DFT results

orthorhombic HfO₂ [Pca2₁, #29], interstitial Pd, each chemical potential set to the energy per atom of the pure element by rev-vdW-DF2 with HSE06 band edges (remark: a lower state may be missing; not checked against measurements) → defect formation energy at mid-gap 5.45 eV, favored charge state for the Fermi level at the gap center 0.00 e
pristine molybdenum (110) substrate, O atom (bonded to C and Al, and to 2 Mo of the surface) of intact adsorbed AlMe2(OiPr), areal coverage of 0.89 per square nanometer by r2SCAN+rVV10 (remark: at best metastable, as a reacted form is lower) → oxygen–carbon bond length 1.46 Å, oxygen–aluminum bond length 1.89 Å, length of the shortest bond from oxygen to surface molybdenum 2.22 Å, d_max(O–Mo) to the surface 2.40 Å, z − z(top heavy atom of the adsorbate-free surface) 1.9 Å
amorphous Al₂O₃ with 7.2 OH per nm², carrying the product of O-H* + MoOCl₄ → O-MoOCl₃* + HCl, H2 adsorbed, supercell area of 1.11 nm² by optB88-vdW//r2SCAN+rVV10 (remark: not checked against measurements; one patch of a glass that a learned potential made; the slab has a lower form) → molecular ΔE_ads (negative for binding) -0.14 eV
low-density amorphous InGaZnO₄ (5.24 g/cm³), O atom (bonded to 3 In and 1 Zn; 3.27 Å from the defect) at interstitial H (charge +1; as a hydroxyl; nearest metals In at 2.6 Å, In at 2.7 Å, In at 2.7 Å, Zn at 2.7 Å and Zn at 3.6 Å) by LAK on r2SCAN geometries (remark: such values missed their lab check; a learned potential made the glass) → ¹⁷O quadrupole coupling constant (C_Q) -1.93 MHz
clean (110) surface of tungsten, tetrakis(dimethylamido)titanium adsorbed, supercell area of 1.13 nm² by r2SCAN+rVV10 → molecular ΔE_ads (negative for binding) -3.84 eV
amorphous MoO3 with 4.1 OH per nm² (a model of molybdenum's native oxide), reaction O-[C3H9Si]* + MoO2Cl2 → O-MoOCl2(O[C3H9Si])* at a full inhibitor layer of (dimethylamino)trimethylsilane (bound by SiMe3(NMe2) + H* → SiC3H9* + C2H7N; 2.7 per nm²), less one molecule per cell,, 1.46 nm² cell, gas at 10 Pa by transition-state theory on r2SCAN+rVV10 (remark: not checked against measurements; from a constrained structure, not a true saddle; one patch of a glass that a learned potential made; with estimated vibrations) → base-10 logarithm of the Arrhenius A factor for reaction from the adsorbed precursor state in s⁻¹ at 400 °C 13.2, log10(k/s⁻¹) from the adsorbed state at 400 °C -4.9
first transition state in the aqueous oxidation of the Si-Si bond of Si(OSiH3)(SiH3)2-SiH3 (a cluster model of silicon under its native oxide) by HO2⁻, 3 further explicit waters, etchant at 1 mol/L, multistep oxidation; at this point: Si-O forms by B3LYP-D4/C-PCM → Si-Si bond distance (bond to the leaving group) 2.338 Å, imaginary frequency (absolute value) 69 cm-1
bare RuAl(110), O atom (in Cl2MoO2; bonded to Mo, and to Al of the surface) of reacted MoO2Cl2 (split into Cl2MoO (on Al and Ru) and O (on Al and Ru)), coverage 1.00 per nm² by r2SCAN on r2SCAN+rVV10 geometries (remark: other products may be lower) → atoms-in-molecules (AIM) charge on O in the ground state -1.12 e, Bader charge of O with the core hole (hole charge included) -0.77 e, screening electrons gained by the adsorbate with the core hole (Bader count, which overstates charge transfer) 0.81
Al(CH₃CH(CH₂)CH₃)2* + RhCl(CO)₂* → Al(CH₃CH(CH₂)CH₃)2Cl* + Rh(CO)₂* on the Al/Rh-terminated RhAl(110) surface by optB88-vdW//rev-vdW-DF2 (remark: the same calculation in rev-vdW-DF2 missed its lab check) → Ea relative to separately adsorbed reactants 0.42 eV
gas-phase ion-pair formation e⁻ + NEtMe → NEt⁺ (rearranged) + CH3⁻ + e⁻, parent molecule: ethylmethylaminyl radical by ωB97M-V//ωB97X-D3(BJ) (remark: not checked against measurements) → 0 K thermochemical limit for the reaction 9.97 eV
antipolar orthorhombic (Pbca) Hf0.5Zr0.5O2 with Gd on 6.25% of the cation sites and compensating vacancies on 1.56% of the O sites, clamped to the polar phase's (111) plane at -1% biaxial strain, in its own lowest orientation, one quasi-random Hf15Zr15Gd2O63 cell by r2SCAN+rVV10 (remark: not checked against measurements) → energy difference from the polar Pca2_1 film, E − E_film(Pca2_1) -12.5 meV per formula unit
one Cl atom on free-standing graphene with a six-atom hole (one ring) whose 6 rim atoms each carry one H by r2SCAN+rVV10 (remark: r2SCAN+rVV10 missed the one such barrier measured) → energy barrier for passing through the sheet from the landing site 1.66 eV, ETS for permeation (relative to the free atom) 0.00 eV, energy relative to ½ Cl2 (at the transition state for passing through) 1.29 eV